DFT results

With rev-vdW-DF2, we obtain for an ordered monolayer of the sulfonic acid C4H10O3S (R-SO3H → RSO3* + ½ H2, R = butyl) on bare Co(0001) (3.81 molecules per nm², 1 per cell) (remark: this kind of calculation missed its lab check; such tilts were far too large) a tilt of the tails from the surface normal of 45 degrees.
Calculations on an ordered monolayer of the amine C4H11N (R-NH2 → RNH2*, R = butyl) on clean α-Al$_2$O$_3$(0001) surface (2.56 molecules/nm², 1 per cell) with rev-vdW-DF2 (remark: this kind of calculation missed its lab check; such tilts were far too large) yield a tilt of the tails from the surface normal of 84 degrees.
Calculations on an ordered monolayer of the carboxylic acid C13H26O2 (R-COOH → RCOO* + ½ H2, R = dodecyl) on bare Cu(111) surface (4.55 molecules/nm², 1 per cell) with rev-vdW-DF2 (remark: this kind of calculation missed its lab check; such tilts were far too large) yield a tilt of the tails from the surface normal of 37 degrees.
With rev-vdW-DF2, we obtain for an ordered monolayer of the alkyne C14H26 (R-C≡CH → RCC* + ½ H2, R = dodecyl) on bare W(110) surface (4.72 molecules/nm², 1 per cell) (remark: this kind of calculation missed its lab check; such tilts were far too large) a tilt of the tails from the surface normal of 34 degrees.
With rev-vdW-DF2, we obtain for an ordered monolayer of the phosphonic acid C10H6F17O3P (R-PO(OH)2 → RPO3* + H2, R = 1H,1H,2H,2H-perfluorodecyl) on bare Ru(0001) (2.65 molecules per nm², 1 per cell) (remark: this kind of calculation missed its lab check; such tilts were far too large) a tilt of the tails from the surface normal of 47 degrees.
Calculations on an ordered monolayer of the carboxylic acid C9H18O2 (R-COOH → RCOO* + H*, R = octyl, H* on a surface anion) on clean (001) surface of monoclinic HfO$_2$ (3.79 molecules/nm², 1 per cell) with rev-vdW-DF2 (remark: this kind of calculation missed its lab check; such tilts were far too large; includes a rearrangement of the surface) yield a tilt of the tails from the surface normal of 50 degrees.
With rev-vdW-DF2, we obtain for an ordered monolayer of the alkyne C12H5F17 (R-C≡CH → RCC* + ½ H2, R = 1H,1H,2H,2H-perfluorodecyl) on bare Mo(110) surface (2.38 molecules/nm², 1 per cell) (remark: this kind of calculation missed its lab check; such tilts were far too large) a tilt of the tails from the surface normal of 52 degrees.